Formula & Space group & Case & Functional & Result \\
\hline
Zr3CaC2N2 (01-18) surface & R-3m, #166 & - & RPBE & RPBE E_ads(NH3, molecular) -0.43 eV \\
Ga5IrSi3O15 & P21/m & carriers: both & HSE06 with spin-orbit coupling where it matters, over all directions & me* 0.40 m0 \\